Computed values

Q: What does r2SCAN-D4//ωB97X-D3(BJ) give for electron-impact dissociative attachment of GeHCl₂ gas forming GeHCl and Cl⁻ (remark: not checked against measurements)?
A: The thermochemical threshold at 0 K is -0.77 eV.

Q: What does ωB97M-V//ωB97X-D3(BJ) give for the gas-phase dissociative ionization e⁻ + SeMe(vinyl) → SeMe⁺ + C2H3 + 2 e⁻ (remark: not checked against measurements)?
A: The thermochemical threshold at 0 K is 11.92 eV.

Task: estimate the PBE0-D3(BJ)//ωB97X-D3(BJ) result for the gas-phase dissociative ionization e⁻ + Ga(tBu)3 → Ga(tBu)2 + tBu⁺ + 2 e⁻ (remark: not checked against measurements).
Answer: thermochemical threshold at 0 K 9.10 eV

Task: estimate the ωB97M-V//ωB97X-D3(BJ) result for the gas-phase DEA reaction NbOF + e⁻ → NbO⁻ + F (remark: not checked against measurements).
Answer: thermochemical threshold at 0 K 4.70 eV

Task: estimate the B2GP-PLYP-D3(BJ)//ωB97X-D3(BJ) result for electron capture by gaseous Al(OAc)₃ with loss of OAc and rearrangement of the resulting Al(OAc)₂⁻ ion (remark: not checked against measurements).
Answer: thermochemical threshold at 0 K 4.79 eV

Q: What does CCSD(T)//ωB97X-D3(BJ) give for the gas-phase dissociative electron attachment e⁻ + ZrMeF2 → ZrMeF⁻ + F (remark: not checked against measurements)?
A: The thermochemical threshold at 0 K is 6.00 eV.

Q: What does B2GP-PLYP-D3(BJ)//ωB97X-D3(BJ) give for the gas-phase ion-pair formation e⁻ + SnCl2(NH3) → SnCl(NH3)⁺ + Cl⁻ + e⁻ (remark: not checked against measurements)?
A: The thermochemical threshold at 0 K is 6.74 eV.

Task: estimate the ωB97M-V//ωB97X-D3(BJ) result for the gas-phase dissociative ionization e⁻ + Ru(allyl)(cod) → Ru(allyl)⁺ + cod + 2 e⁻ (cod: 1,5-cyclooctadiene) (remark: not checked against measurements).
Answer: thermochemical threshold at 0 K 9.42 eV

Task: estimate the ωB97M-V//ωB97X-D3(BJ) result for the gas-phase reaction e + CCl → Cl⁺ + C + 2e (remark: not checked against measurements).
Answer: thermochemical threshold at 0 K 17.17 eV

Task: estimate the B2GP-PLYP-D3(BJ)//ωB97X-D3(BJ) result for the electron-induced breakup of a free Cu(NH₃) molecule into atomic copper, the NH₃⁺ cation and 2 outgoing electrons (remark: not checked against measurements).
Answer: thermochemical threshold at 0 K 10.57 eV

Task: estimate the B2GP-PLYP-D3(BJ)//ωB97X-D3(BJ) result for the gas-phase dissociative electron attachment e⁻ + EtCpH → C5H5 (SMILES [C]1=CC=CC1) + C2H5⁻ (parent molecule: 1-ethylcyclopentadiene) (remark: not checked against measurements).
Answer: thermochemical threshold at 0 K 4.86 eV

Task: estimate the ωB97M-V//ωB97X-D3(BJ) result for the gas-phase dissociative ionization e⁻ + ZrCl3(OPh) → ZrCl3⁺ + OPh + 2 e⁻ (remark: not checked against measurements).
Answer: thermochemical threshold at 0 K 12.07 eV

Q: What does ωB97M-V//ωB97X-D3(BJ) give for the EI fragmentation WO₂(OH)₂ + e⁻ → [OH]⁺ + WO₂(OH) + 2e⁻ (gas phase) (remark: not checked against measurements)?
A: The thermochemical threshold at 0 K is 18.05 eV.

Q: What does CCSD(T)//ωB97X-D3(BJ) give for the gas-phase dipolar dissociation e⁻ + BCl₂(OH₂) → BCl₂⁻ + H₂O⁺ + e⁻ (remark: not checked against measurements)?
A: The thermochemical threshold at 0 K is 11.40 eV.

Q: What does r2SCAN-D4//ωB97X-D3(BJ) give for the reaction Ni(OH)₂(g) + e⁻ → Ni(OH)(g) + OH⁻(g) (remark: not checked against measurements)?
A: The thermochemical threshold at 0 K is 2.61 eV.

Task: estimate the r2SCAN-D4//ωB97X-D3(BJ) result for the gas-phase EI fragmentation pathway MoO₂Br + e⁻ → MoO₂ + Br⁺ + 2e⁻ (remark: not checked against measurements).
Answer: thermochemical threshold at 0 K 15.85 eV

Q: What does B2GP-PLYP-D3(BJ)//ωB97X-D3(BJ) give for the Re(OH)₂⁺ + OH⁻ channel in the electron-impact ion-pair dissociation of gas-phase Re(OH)₃ (remark: not checked against measurements; includes a large, rough spin-orbit shift; a ground state's spin is unsure)?
A: The thermochemical threshold at 0 K is 9.87 eV.

Task: estimate the B2GP-PLYP-D3(BJ)//ωB97X-D3(BJ) result for the gas-phase dissociative electron attachment e⁻ + CuCp(NMe3) → Cu(NMe3)⁻ (as loosely held pieces) + Cp (remark: not checked against measurements).
Answer: thermochemical threshold at 0 K 2.82 eV

Task: estimate the B2GP-PLYP-D3(BJ)//ωB97X-D3(BJ) result for the gas-phase ion-pair formation e⁻ + Si(allyl)Me3 → SiMe3⁺ + allyl⁻ + e⁻ (remark: not checked against measurements).
Answer: thermochemical threshold at 0 K 8.93 eV

Task: estimate the B2GP-PLYP-D3(BJ)//ωB97X-D3(BJ) result for the gas-phase DEA reaction CFClI + e⁻ → CFI⁻ + Cl (remark: not checked against measurements).
Answer: thermochemical threshold at 0 K 1.12 eV

Task: estimate the B2GP-PLYP-D3(BJ)//ωB97X-D3(BJ) result for gas-phase Ru(O₂CH)⁺ production via e⁻ + Ru(O₂CH)₂ → Ru(O₂CH)⁺ + O₂CH + 2e⁻ (remark: not checked against measurements).
Answer: thermochemical threshold at 0 K 12.45 eV

Task: estimate the r2SCAN-D4//ωB97X-D3(BJ) result for the gas-phase dissociative electron attachment e⁻ + GaMe2(AsH3) → GaMe(AsH3)⁻ + CH3 (remark: not checked against measurements).
Answer: thermochemical threshold at 0 K 1.30 eV

Q: What does PBE0-D3(BJ)//ωB97X-D3(BJ) give for electron-impact dissociative attachment of PO₂(OH) gas forming PO(OH) and O⁻ (remark: not checked against measurements)?
A: The thermochemical threshold at 0 K is 3.55 eV.

Task: estimate the B2GP-PLYP-D3(BJ)//ωB97X-D3(BJ) result for the gas-phase reaction e + LuO → O⁺ + Lu + 2e (remark: not checked against measurements; includes a large, rough spin-orbit shift; an atom's spin-orbit lowering may be too small).
Answer: thermochemical threshold at 0 K 20.51 eV